formula; space group; system; functional; E_surf [J m-2]
monoclinic BiIn3PbS8Tl2; C2/m, monoclinic; (10-1) slab; r²SCAN; 0.2
monoclinic As2Cd3HgP3Sb3; P2_1, monoclinic; (103) slab; r²SCAN; 0.5